Compound	Symmetry	System	Theory	Remark	Conduction-band effective mass [m₀]
orthorhombic S3 Te1 W2	#31	-	DFT-LDA	doubtful	0.52
cubic Bi1 K1 Rb2	#216	-	DFT-LDA	-	0.07
orthorhombic In1 N3 Sc1 Y1	#44	-	GGA-PBE	-	0.40
monoclinic Pt1 S4 Sn1	#12	-	DFT-LDA	-	0.92
orthorhombic Ge3 O16 Si1 Sn4	#71	-	GGA-PBEsol	-	0.21
trigonal Ca1 Mg4 O24 Pb1 S6	#147	-	GGA-PBE	doubtful	4.26
tetragonal Al1 F6 Y1	#123	-	GGA-PBEsol	-	0.59
orthorhombic Nb1 O7 Y3	#63	-	GGA-PBEsol	doubtful	1.61
triclinic Nb1 O8 Sc2 Ta1	#1	-	DFT-LDA	-	1.40
rhombohedral Ge1 Sb2 Se4	#160	-	rev-vdW-DF2	doubtful: the gap is so narrow that the bands may be inverted	0.15
rhombohedral Al1 Ga2 In2 P5	#160	-	GGA-PBEsol	-	0.10
CdI2-type tin diselenide	-	2D slab, 1-layer	r2SCAN+D3(BJ)	-	0.32
tetragonal Ge1 Hf1 O8 Ti1 Zr1	#82	-	GGA-PBE	-	2.61
trigonal Cd2 Cs3 F9 Pb1	#164	-	GGA-PBEsol	-	0.52
orthorhombic Br5 Cd1 Cl1 Cs2 Pb1	#47	-	GGA-PBEsol	-	0.34
In2Ga3P5	R3m	-	DFT-LDA	-	0.12
monoclinic Mo1 S2 Se2 W1	#6	-	DFT-LDA	doubtful	0.58
trigonal Ge1 O8 Si2 Sn1	#143	-	DFT-LDA	-	0.79
Pb8Se3STe4	R-3m	-	PW91	-	0.13
tetragonal As1 O8 P1 Y2	#119	-	GGA-PBE	-	0.66
rhombohedral Al1 Cd1 In3 Mg1 S8	#160	-	GGA-PBE	-	0.15
HfGeO4	Cmmm	-	GGA-PBE	-	0.33
cubic lithium hydride	#225	-	GGA-PBE	-	0.29
rhombohedral Mg1 O6 Sn2 Zn1	#146	-	GGA-PBEsol	-	0.24